{"formula": "AuMgPdPt", "sg": "Pmmm", "xc": "PBEsol", "heat of formation [eV per atom]": -0.53}
{"formula": "β-Si2W", "xc": "SevenNet-0 (machine-learned potential)", "heat of formation [eV per atom]": -0.38, "experiment": "Si2W (I4/mmm): formation enthalpy = -22.2 kcal/mol (298 K)"}